First-principles data

With PBEsol, we obtain for strontium iron niobate (No. 123) (at the lattice parameters of Ba₂FeNbO₆) a N(E) within ~0.2 eV of EF of 0.245 states/eV per atom, a degree of spin polarisation around EF of -45.61 % and a maximum local spin moment of 3.360 Bohr magnetons. Calculations on AgCu₃Au₂Sn₂ (No. 38) (at the lattice parameters of AgCu₃Ni₂Sn₂) with PBEsol yield a N(E) within ~0.2 eV of EF of 0.251 states/eV per atom. Calculations on Mn2Fe2PdNi3 (Pmmm) (+0.75% uniaxial strain along [010]) with PBE yield a N(E) within ~0.2 eV of EF of 1.065 states/eV per atom, a degree of spin polarisation around EF of -53.33 %, a maximum local spin moment of 3.386 Bohr magnetons, an elastic strain energy of 0.184 meV per atom and a σ (uniaxial, tension positive) of 0.781 GPa. With PBEsol, we obtain for Ti₂MoN₃ (No. 139) a N(E) within ~0.2 eV of EF of 0.524 states/eV per atom. Calculations on Cs2AuGaI6 (P4/mmm) with PBE (remark: doubtful) yield a N(E) within ~0.2 eV of EF of 0.135 states/eV per atom. With GFN1-xTB (tight binding), we obtain for W₂ZrS₆ (No. 156) (-1% (0001) biaxial strain) a N(E) within ~0.2 eV of EF of 0.138 states/eV per atom, an elastic strain energy of 2.428 meV per atom and an average in-plane stress (σxx + σyy)/2 (tensile > 0) of -2.205 GPa. With LDA, we obtain for CaTi₂ZrO₆ (No. 225) a N(E) within ~0.2 eV of EF of 0.521 states/eV per atom. With PBEsol, we obtain for YCdSn2 (Amm2) a N(E) within ~0.2 eV of EF of 0.589 states/eV per atom and an avg. Fermi velocity vF of 5.092 10⁵ m/s. Calculations on Zr₆MnTe₂ (No. 189) (+3% (10-10) biaxial strain) with r2SCAN yield a N(E) within ~0.2 eV of EF of 0.611 states/eV per atom, a degree of spin polarisation around EF of -10.20 % and a maximum local spin moment of 2.779 Bohr magnetons. Calculations on bismuth antimonate (No. 115) with RPBE yield a N(E) within ~0.2 eV of EF of 0.247 states/eV per atom. Calculations on ScBSe₃ (No. 119) (-1.5% (001) biaxial strain) with PBE yield a N(E) within ~0.2 eV of EF of 0.265 states/eV per atom, an elastic strain energy of 7.067 meV per atom and an average in-plane stress (σxx + σyy)/2 (tensile > 0) of -3.344 GPa. Calculations on Fe₂PtNi (No. 25) (-0.5% (010) biaxial strain) with PBEsol yield a N(E) within ~0.2 eV of EF of 0.881 states/eV per atom, an avg. Fermi velocity vF of 2.989 10⁵ m/s, a degree of spin polarisation around EF of -47.44 %, a maximum local spin moment of 2.649 Bohr magnetons, an elastic strain energy of 0.947 meV per atom and an average in-plane stress (σxx + σyy)/2 (tensile > 0) of -2.241 GPa. Calculations on cubic zirconium nitride ((001)-plane biaxial strain: +2.4%, cell clamped out of plane) with LDA yield a N(E) within ~0.2 eV of EF of 0.345 states/eV per atom and an avg. Fermi velocity vF of 9.794 10⁵ m/s. Calculations on WNbCSi (No. 160) with PBE yield a N(E) within ~0.2 eV of EF of 0.789 states/eV per atom and an avg. Fermi velocity vF of 3.927 10⁵ m/s. With rev-vdW-DF2, we obtain for PbGe5C2 (P3m1) a N(E) within ~0.2 eV of EF of 0.374 states/eV per atom. Calculations on HfTaO₄ (No. 166) with TPSS yield a N(E) within ~0.2 eV of EF of 0.881 states/eV per atom.